Calculated properties

With BEEF-vdW, we obtain for a neutral missing tantalum atom (v_Ta) in Ti2Ta2Co (I4/mmm) (25 atoms per supercell, pure elements as reference) (remark: doubtful: it includes the strain energy of another functional's geometry) a defect formation energy of 1.8 eV.

Calculations on a neutral C interstitial in Mn7P4 (P-6m2) (33-atom cell, P-rich) with LDA (remark: doubtful: it includes the strain energy of another functional's geometry) yield a defect formation energy of 1.5 eV.

Calculations on a neutral missing magnesium atom (v_Mg) (next to 1 Au, 6 Mg and 3 Rh) in Mg8Rh2Au (P-1) (33 atoms per supercell, pure elements as reference) with HSE06 (remark: doubtful: it includes the strain energy of another functional's geometry) yield a defect formation energy of 1.1 eV.

Calculations on a neutral Zn-on-Au antisite in Zr2AuZn (P4/mmm) (32-atom cell, from the pure elements) with r2SCAN yield a defect formation energy of 0.5 eV.

Calculations on a neutral missing selenium atom (v_Se) (site 5 of 6) in TaMo3Se6Te2 (P1) (24 atoms per supercell, pure elements as reference) with rVV10 yield a defect formation energy of 2.5 eV.

Calculations on a neutral K vacancy in RbKMgH4 (I4mm) (63-atom cell, from the pure elements) with PBEsol+D3(BJ) (remark: doubtful: it includes the strain energy of another functional's geometry) yield a defect formation energy of 3.5 eV.

Calculations on a neutral Ti vacancy (14-fold site) in Ti3MnPd4 (P4/mmm) (32-atom cell, from the pure elements) with PBEsol yield a defect formation energy of 3.8 eV.

Calculations on a neutral interstitial hydrogen atom (H_i) in TiMo3C2N2 (P3m1) (32 atoms per supercell, pure elements as reference) with HSE06 (remark: doubtful: it includes the strain energy of another functional's geometry) yield a defect formation energy of -0.2 eV.

Calculations on a neutral missing scandium atom (v_Sc) (11-fold site) in Sc2Pd3Sn2 (R3m) (28 atoms per supercell, pure elements as reference) with r2SCAN yield a defect formation energy of 3.1 eV.

With MACE-MPA-0 (machine-learned potential), we obtain for a neutral missing tellurium atom (v_Te) (site 3 of 9) in BiIn3Sb2Te9 (P1) (30 atoms per supercell, pure elements as reference) (remark: doubtful: it includes the strain energy of another functional's geometry) a defect formation energy of 0.8 eV.

With PBEsol, we obtain for a neutral missing titanium atom (v_Ti) (site 3 of 4) in Ti3Se5 (P-1) (32-atom cell, Ti-rich growth conditions) a defect formation energy of 3.7 eV.

With r2SCAN, we obtain for a neutral missing ruthenium atom (v_Ru) in Ru4Ir5 (I4/mmm) (27-atom cell, Ru-rich growth conditions) (remark: doubtful) a defect formation energy of 2.6 eV.

With HSE06, we obtain for a neutral missing hafnium atom (v_Hf) (10-fold site) in Hf3P (Cmcm) (24-atom cell, Hf-rich growth conditions) (remark: doubtful: it includes the strain energy of another functional's geometry) a defect formation energy of 3.2 eV.

Calculations on a neutral missing nitrogen atom (v_N) (site 2 of 4) in Ga3AlN2Sb2 (P1) (32 atoms per supercell, pure elements as reference) with r2SCAN+D3(BJ)-ATM (remark: doubtful: it includes the strain energy of another functional's geometry) yield a defect formation energy of 1.9 eV.

Calculations on a neutral zirconium self-interstitial (Zr_i) in NaCuZr2F11 (P-1) (30 atoms per supercell, pure elements as reference) with r2SCAN+rVV10 (remark: doubtful: it includes the strain energy of another functional's geometry) yield a defect formation energy of -3.2 eV.

With LDA, we obtain for a neutral carbon self-interstitial (C_i) in CuN3C3H4Cl (P-1) (24 atoms per supercell, pure elements as reference) (remark: doubtful: it includes the strain energy of another functional's geometry) a defect formation energy of 3.8 eV.

With SG4, we obtain for neutral antisite niobium on the molybdenum sublattice (Nb_Mo) in NbW5Mo2 (I4/mmm) (32 atoms per supercell, pure elements as reference) (remark: doubtful: it includes the strain energy of another functional's geometry) a defect formation energy of -0.2 eV.

Calculations on a neutral oxygen self-interstitial (O_i) in In6ReO12 (R-3) (38 atoms per supercell, pure elements as reference) with SevenNet-0 (machine-learned potential) yield a defect formation energy of 0.3 eV.

With HSE06, we obtain for a neutral missing calcium atom (v_Ca) in Rb2CaMgSb2 (P-4m2) (24 atoms per supercell, pure elements as reference) (remark: doubtful: it includes the strain energy of another functional's geometry) a defect formation energy of 3.9 eV.

Calculations on a neutral missing oxygen atom (v_O) (site 2 of 5) in Y6TaNbO14 (C2/m) (44 atoms per supercell, pure elements as reference) with PBEsol yield a defect formation energy of 5.3 eV.

With r2SCAN, we obtain for a neutral interstitial hydrogen atom (H_i) in rutile-type zirconia (P4_2/mnm) (24-atom cell, O-rich growth conditions) a defect formation energy of 2.1 eV.

Calculations on a neutral S vacancy (site 1 of 3) in Zn7S5Se2 (Imm2) (28-atom cell, from the pure elements) with HSE06 yield a defect formation energy of 3.9 eV.

Calculations on a neutral missing yttrium atom (v_Y) (site 1 of 3) in Y5Zr3N8 (R-3m) (32 atoms per supercell, pure elements as reference) with r2SCAN+SOC (remark: doubtful: it includes the strain energy of another functional's geometry) yield a defect formation energy of 4.9 eV.

Calculations on a neutral interstitial hydrogen atom (H_i) in PdCuTe4 (P2/m) (24 atoms per supercell, pure elements as reference) with PBEsol yield a defect formation energy of 0.7 eV.

Calculations on neutral antisite chlorine on the germanium sublattice (Cl_Ge) in Y2GeCl2 (R-3m) (35 atoms per supercell, pure elements as reference) with r2SCAN+D3(BJ) yield a defect formation energy of -1.3 eV.

With r2SCAN, we obtain for a neutral Al-on-Ni antisite in Pt3Ni2CuAl6 (Cmmm) (24-atom cell, from the pure elements) a defect formation energy of 1.4 eV.

With r2SCAN, we obtain for a neutral Al vacancy (next to 6 Al and 8 Ni) in PtNi5Al6 (Pmmm) (24-atom cell, from the pure elements) a defect formation energy of 2.9 eV.

With r2SCAN, we obtain for a neutral Te-on-Sn antisite in La4SnPTe2 (P2/m) (32-atom cell, from the pure elements) a defect formation energy of -1.9 eV.

Calculations on a neutral As vacancy (7-fold site) in Ba2Cd2As3 (C2/m) (42-atom cell, from the pure elements) with r2SCAN+D4 yield a defect formation energy of 2.8 eV.

With r2SCAN+SOC, we obtain for a neutral missing selenium atom (v_Se) (4-fold site) in PbCdZn6Se8 (P-42m) (32 atoms per supercell, pure elements as reference) (remark: doubtful: it includes the strain energy of another functional's geometry) a defect formation energy of 3.1 eV.

Calculations on a neutral La-on-Al antisite in LaPd4ZnAl2 (R-3m) (32-atom cell, from the pure elements) with r2SCAN yield a defect formation energy of 1.1 eV.

Calculations on a neutral Cd vacancy (site 1 of 4) in Cd2ZnSSe2 (Pm) (48-atom cell, from the pure elements) with r2SCAN+D3(BJ)-ATM (remark: doubtful: it includes the strain energy of another functional's geometry) yield a defect formation energy of 3.8 eV.